First-principles data

Task: estimate the PBEsol on HSE06 geometries result for Zr$_{Y}$ in cubic yttrium(III) oxide (space group Ia$\bar{3}$) (charge 0, spin 1/2, on the Y site with 6 O at a mean 2.28 Å, about C3 symmetry, nucleus: Y with 6 O at 2.25 to 2.33 Å, 3.52 Å from the atom with the most spin, mean of 3 alike) (remark: hardly checked against measurements for such a metal; the isotropic part lacks core polarization).
Answer: ⁸⁹Y Fermi contact coupling a$_{iso}$ -6.36 MHz and anisotropic ⁸⁹Y hyperfine parameter b (A∥ = a + 2b) 0.10 MHz